Calculated properties

## 1T-VSe₂ (space group P3̄m1, #164), +3% [11̄00]/[112̄0] shear strain
HISS results
remark: doubtful: the cells may be in different spin or electronic states, so their differences needn't come from the stated change
largest local magnetic moment (spin contribution): 1.521 Bohr magnetons

## YCrO₃ (space group R3̄c, #167)
SCAN+rVV10 results
remark: not the ground state
largest local magnetic moment (spin contribution): 2.774 Bohr magnetons
expt.: YCrO3 (orthorhombic perovskite, Pnma): ordered moment 3 μB (for Cr, neutron diffraction)

## M'-GdTaO₄
r2SCAN0 results
largest local magnetic moment (spin contribution): 6.960 Bohr magnetons

## Tl2MnSnS4 (space group I-42m)
r2SCAN+rVV10 results
remark: doubtful: the result may have an error that comes from the set-up or the analysis
largest local magnetic moment (spin contribution): 4.389 Bohr magnetons